DFT results

Compound & Space group & System & Method & Calculated band gap [eV] \\
\hline
BaCdO2 & R-3m & - & HSE06 hybrid DFT & 2.94 \\
Sn2CN4 & Aea2 & -1.2% uniaxial strain along [001] & BLYP & 1.36 \\